Calculated properties

With r2SCAN, we obtain for rhombohedral antimony telluride (element: Sb) a mean Sb 3d5/2 core-level shift due to screening of 0.24 eV.